Computed values

According to DFT (r2SCAN), V on Zr's site in amorphous Zr41Si11N48 (mean over sites) (remark: not checked against measurements; a learned potential made the glass; sites were chosen for an easy hop of the host's atom) has a binding energy with an adjacent zirconium vacancy, positive when binding is favorable of -0.20 eV, a vacancy exchange barrier with a neighboring Zr vacancy of 1.51 eV and an activation energy of the vacancy hop relative to that of Zr itself (difference in barriers minus vacancy binding) of -0.26 eV. According to PBEsol on r²SCAN geometries, substitutional antimony on an zirconium site in a-Ni50Zr50 (site-averaged) (remark: not checked against measurements; a learned potential made the glass; only 2 sites gave a value; sites were chosen for an easy hop of the host's atom) has a binding energy with an adjacent zirconium vacancy, positive when binding is favorable of 0.06 eV and a vacancy exchange barrier with a neighboring Zr vacancy of 0.34 eV. According to DFT (r2SCAN), substitutional tin on an zirconium site in a-Zr41Si11N48 (site-averaged) (remark: not checked against measurements; a learned potential made the glass; some hops differ from the host atom's; sites were chosen for an easy hop of the host's atom) has a binding energy with an adjacent zirconium vacancy, positive when binding is favorable of 0.18 eV.